free-standing θ-Al2O3(001) slab (C2/m) with 6 cation layers, orientation referred to a 11.8 Å × 2.9 Å × 5.6 Å cell, in-plane strain ε_xx = ε_yy = -2%, uncovered faces | r²SCAN+rVV10 (remark: not checked against measurements) | σ_xx of the identically strained bulk (x ∥ 2.85 Å in-plane lattice vector, tensile > 0): -10.75 GPa | σ_22 for bulk material strained to match the film (axis 2 in-plane and perpendicular to the 2.85 Å cell edge, tension positive): -6.15 GPa | bulk shear stress magnitude τ at the same strain (in-plane, along the 2.85 Å cell edge): 0.00 GPa | surface stress along the 2.85 Å cell edge (tensile positive): 8.14 N/m | surface stress τ transverse to the 2.85 Å unit-cell edge (τ > 0 tensile): 13.66 N/m | magnitude of the surface shear stress along the 2.85 Å cell edge: 0.00 N/m